{"compound": "HfZrIr₂Co₂In₂", "space_group": "P-4m2", "method": "DFT-LDA", "density of electronic states g(E) within roughly 0.2 eV on either side of the Fermi level [states/eV per atom]": 0.602, "spin polarization ratio near the Fermi energy [%]": 5.32, "modulus of rigidity (Hill average) [GPa]": 57.82, "E_VRH [GPa]": 158.4, "elastic stiffness c11 [GPa]": 304.4, "elastic stiffness c12 [GPa]": 110.5}
{"compound": "LiVPtCd", "space_group": "F-43m", "method": "DFT-LDA", "compression modulus [GPa]": 155}
{"compound": "Al₈AsP₃Sb₄", "space_group": "C2", "method": "PBE0-1/3", "calculated Eg (direct) [eV]": 2.902}
{"compound": "MoRu₅", "space_group": "Cmmm", "system": "at 1.5 gigapascals", "method": "r2SCAN meta-GGA", "average volume per atom [A^3/atom]": 13.9}